According to DFT (PBEsol), Ti-for-Al substitution at the Al3Sc(111)‖w-AlN(000-1) (N-terminated) coincidence interface (one solute atom per 1.16 nm², matched at 4:13 surface cells, rotated by 13.9°, AlN strained by 3.2% and 3.2%) (remark: not checked against measurements; an idealized interface, with no sites tried inside the AlN) has a ΔE_seg for the lowest-energy segregation site, bulk Al3Sc substitutional reference (negative = attractive) of -1.15 eV.
According to r2SCAN meta-GGA, substitutional Ni on the Al sublattice at the Σ3 (112)/[1-10] STGB in L1_2 Al3Sc (one solute atom per 1.64 nm²) (remark: not checked against measurements) has a ΔE_seg for the lowest-energy segregation site, bulk Al3Sc substitutional reference (negative = attractive) of -0.21 eV.